- a-GeAsSe (atomic ratio Ge:As:Se = 17:22:61): r²SCAN with HSE06's shift (remark: a learned potential made the glass; this method failed a lab check: Tauc gap, between like materials) calculated optical band gap E_g from the Tauc plot 1.57 eV
- a-In16.6Zn16.2Sn8.7O58.5: r²SCAN+rVV10 (remark: a learned potential made the glass) mass density ρ_m 6.447 g/cm^3, E-modulus 107 GPa, average number of nearest neighbors per cation 5.20, mean nearest-neighbour bond distance 2.087 Å, formation energy per atom -1.70 eV atom⁻¹
- a-GeSbTeS (atomic ratio Ge:Sb:Te:S = 14:19:36:31): r²SCAN with HSE06's shift (remark: a learned potential made the glass; this method failed a lab check: Tauc gap, between like materials) calculated optical band gap E_g from the Tauc plot 1.15 eV
- a-In25.4Zn11.4Ga5.5O57.7: r²SCAN with HSE06's shift (remark: a learned potential made the glass) index of refraction at 633 nm 2.112
- a-GaGeSeS (atomic ratio Ga:Ge:Se:S = 8:45:28:19): DFT-r2SCAN (remark: a learned potential made the glass) total dielectric constant (electronic + ionic) 18.7
- amorphous Si37Ge33Te30: r²SCAN with HSE06's shift (remark: a learned potential made the glass; this method failed a lab check: Tauc gap, between like materials) calculated optical band gap E_g from the Tauc plot 0.688 eV
- a-GeSbTeSe (atomic ratio Ge:Sb:Te:Se = 31:19:28:22): r²SCAN with HSE06's shift (remark: a learned potential made the glass) index of refraction at 1550 nm 4.401
- a-Ta17.5Sc15.5O67: r²SCAN+rVV10 (remark: a learned potential made the glass) mass density ρ_m 6.445 g/cm^3, E-modulus 111 GPa, average number of nearest neighbors per cation 5.95, mean nearest-neighbour bond distance 2.046 Å, formation energy per atom -3.35 eV atom⁻¹
- a-Hf25.8Ba12.1O59N3.1: r²SCAN with HSE06's shift (remark: a learned potential made the glass) calculated optical band gap E_g from the Tauc plot 4.55 eV, index of refraction at 633 nm 1.994
- a-SiN0.053 (density 2.368 g/cm³): r²SCAN with HSE06's shift (remark: a learned potential made the glass; this method failed a lab check: refractive index) index of refraction at 633 nm 4.178
- amorphous Ge42Sb23Te28Se7: r²SCAN with HSE06's shift (remark: a learned potential made the glass; this method failed a lab check: Tauc gap, between like materials) calculated optical band gap E_g from the Tauc plot 0.433 eV
- amorphous Zr64La36 oxide: r²SCAN with HSE06's shift (remark: a learned potential made the glass) calculated optical band gap E_g from the Tauc plot 5.17 eV, index of refraction at 633 nm 2.117
- a-GeSbSe (atomic ratio Ge:Sb:Se = 29:37:34): r²SCAN+rVV10 (remark: a learned potential made the glass) mass density ρ_m 5.375 g/cm^3, E-modulus 32.4 GPa, mean coordination 3.03, mean nearest-neighbour bond distance 2.633 Å, formation energy per atom -0.0282 eV atom⁻¹
- amorphous Si56Mg32Ba12 oxide: r²SCAN with HSE06's shift (remark: a learned potential made the glass) calculated optical band gap E_g from the Tauc plot 6.23 eV, index of refraction at 633 nm 1.594
- amorphous 87SiO₂–10.2Y₂O₃–2.8B₂O₃ (mol%): r²SCAN with HSE06's shift (remark: a learned potential made the glass) calculated optical band gap E_g from the Tauc plot 6.68 eV, index of refraction at 633 nm 1.571
- amorphous Al41Mg27Hf18Si14 oxide: DFT-r2SCAN (remark: a learned potential made the glass) total dielectric constant (electronic + ionic) 9.65
- amorphous Al54Mg28Si18 oxide: r²SCAN with HSE06's shift (remark: a learned potential made the glass) calculated optical band gap E_g from the Tauc plot 5.44 eV, index of refraction at 633 nm 1.640
- a-Si25.3Al14.9O33.5N26.3: DFT-r2SCAN (remark: a learned potential made the glass) total dielectric constant (electronic + ionic) 7.64
- a-GeSiTe (atomic ratio Ge:Si:Te = 16:20:64): r²SCAN with HSE06's shift (remark: a learned potential made the glass; this method failed a lab check: Tauc gap, between like materials) calculated optical band gap E_g from the Tauc plot 0.792 eV
- a-GeTeS (atomic ratio Ge:Te:S = 21:17:62): r²SCAN with HSE06's shift (remark: a learned potential made the glass; this method failed a lab check: Tauc gap, between like materials) calculated optical band gap E_g from the Tauc plot 1.57 eV
- a-GeSbSe (atomic ratio Ge:Sb:Se = 26:35:39): DFT-r2SCAN (remark: a learned potential made the glass) total dielectric constant (electronic + ionic) 23.3
- a-Si27.5Ca16.1O27.1N29.3: DFT-r2SCAN (remark: a learned potential made the glass) total dielectric constant (electronic + ionic) 10.3
- a-Si24.6Zr4Ti3B2O66.3: r²SCAN with HSE06's shift (remark: a learned potential made the glass) calculated optical band gap E_g from the Tauc plot 4.99 eV, index of refraction at 633 nm 1.600
- a-SiCOH (atomic ratio Si:C:O:H = 39:35:10:16, density 2.355 g/cm³): r²SCAN with HSE06's shift (remark: a learned potential made the glass; this method failed a lab check: refractive index) index of refraction at 633 nm 2.197
- amorphous Zn53Ge25Si13Sn9 oxide: DFT-r2SCAN (remark: a learned potential made the glass) total dielectric constant (electronic + ionic) 11.4
- CoFeB amorphous alloy (atomic ratio Co:Fe:B = 55:35:10): DFT-r2SCAN (remark: a learned potential made the glass) mass density ρ_m 8.153 g/cm^3, mean coordination 12.5, mean nearest-neighbour bond distance 2.489 Å, formation energy per atom 0.0411 eV atom⁻¹
- a-Nb11Ge8.3Si6.4Ta4.9O69.3: r²SCAN with HSE06's shift (remark: a learned potential made the glass) calculated optical band gap E_g from the Tauc plot 4.61 eV, index of refraction at 633 nm 1.845
- a-GeSiTe2: r²SCAN with HSE06's shift (remark: a learned potential made the glass; this method failed a lab check: Tauc gap, between like materials) calculated optical band gap E_g from the Tauc plot 0.762 eV
- amorphous Zn53Sn47 oxide: r²SCAN+rVV10 (remark: a learned potential made the glass) mass density ρ_m 6.235 g/cm^3, E-modulus 118 GPa, average number of nearest neighbors per cation 5.16, mean nearest-neighbour bond distance 2.040 Å, formation energy per atom -1.68 eV atom⁻¹
- a-Hf13.2Zr10.9Al7.5Si6O43.6N18.7: r²SCAN with HSE06's shift (remark: a learned potential made the glass) calculated optical band gap E_g from the Tauc plot 3.76 eV, index of refraction at 633 nm 2.168
- amorphous Mg50Si40Al10 oxide: a learned potential ρ_mass 2.678 g/cm^3, atomic density 80.17 atoms/nm³, coordination number averaged over all cations 4.432
- a-Al19.8Ti16.8O63.4: r²SCAN+rVV10 (remark: a learned potential made the glass) mass density ρ_m 3.551 g/cm^3, E-modulus 141 GPa, average number of nearest neighbors per cation 5.12, mean nearest-neighbour bond distance 1.877 Å, formation energy per atom -3.25 eV atom⁻¹